DFT results

Task: estimate the transition-state theory on r²SCAN-D4//PBE0-D3(BJ) result for the gas-phase reaction Ru(allyl)2(CO)2 + H2 → Ru(allyl)H(CO)2 + propene (remark: not checked against measurements; oxidative addition wasn't searched).
Answer: log10(k′/s⁻¹), with k′ the pseudo-first-order rate constant at 100 Pa co-reactant and 200 °C -7.7, log10(k′/s⁻¹), with k′ the pseudo-first-order rate constant at 100 Pa co-reactant and 300 °C -5.5 and log10(k′/s⁻¹), with k′ the pseudo-first-order rate constant at 100 Pa co-reactant and 400 °C -4.0

Task: estimate the rev-vdW-DF2//r²SCAN+rVV10 result for a freestanding MoS₂ monolayer with adsorbed MoOCl₄ (adsorbed as the whole molecule, 0.72 per square nanometre) (remark: not checked against measurements; the gap nearly closes, so it's sensitive to the cell and method).
Answer: E_ads (negative for stable adsorption) -0.52 eV

Q: What does RPBE on r²SCAN geometries give for P_Ir at the (111) CTB in cubic iridium (Ir) [Fm3̄m] (remark: not checked against measurements; a lower structure may be missing)?
A: The ΔE_seg (site adjacent to the fault plane, nearest position, negative = segregation favored) is -0.154 eV.

Q: What does DD-PBE0 give for an interstitial O₂ molecule in amorphous In-Ga-Zn oxide (In:Ga:Zn = 3:1:1) (void-adjacent site where it sits as triplet O₂ in charge state 0, neither O bonded to a metal, EF at the CBM, relative to O₂ gas) (remark: a learned potential made the glass; not checked against measurements, and a related check on crystals missed; without dispersion; one site in one model)?
A: The formation energy in charge state 0 is 0.38 eV, the formation energy in charge state -1 is -0.40 eV and the formation energy in charge state -2 is -0.63 eV.

Q: What does DD-PBE0 on HSE06 geometries give for substitutional Si on the N site in wurtzite aluminum nitride [P6₃mc] (charge 0, spin 1/2, about C1 symmetry, nucleus: Si with 4 Al at 2.22 to 2.27 Å, part of the defect and with the most spin) (remark: the isotropic part lacks core polarization)?
A: The ²⁹Si Fermi contact term is 3.21 MHz and the ²⁹Si dipolar hyperfine coupling T (A∥ = a_iso + 2T) is -71.8 MHz.

Q: What does DFT-r2SCAN give for SiGe:P (F-43m, [P] = 1.5×10²¹ cm⁻³, 6.25% of the Si sublattice) (chemically ordered alloy, periodic neutral impurities, r2SCAN lattice of the undoped host, spin-orbit coupling neglected) (remark: not checked against measurements; the sampled k-points may miss some valleys)?
A: The height of the Fermi level above the conduction band bottom in the undoped crystal with the same free-electron density and a uniform neutralising background is 0.361 eV.

Q: What does DD-PBE0 on HSE06 geometries give for substitutional Ca on the In site in bixbyite indium oxide (charge 0, spin 1/2, on the In site with 6 O at a mean 2.18 Å, about C1 symmetry, nucleus: In with 6 O at 2.13 to 2.29 Å, 4.83 Å from the atom with the most spin) (remark: a lower, rearranged state exists)?
A: The CQ(¹¹⁵In) is -97.9 MHz and the net spin within the atom's Voronoi cell is 0.000 electrons.

Q: What does DFT-r2SCAN give for an O atom (bonded to 3 Ga; 2.68 Å from the defect) at interstitial H (charge +1; as a hydroxyl; nearest metals Ga at 2.6 Å, Zn at 2.6 Å, Ga at 2.6 Å, Ga at 2.9 Å and Ga at 3.3 Å) in amorphous indium gallium zinc oxide with an atomic ratio of In:Ga:Zn = 2:3:1 (remark: such values missed their lab check; a learned potential made the glass)?
A: The electric quadrupole coupling constant C_Q of the O-17 nucleus is 5.66 MHz and the EFG asymmetry parameter η is 0.47.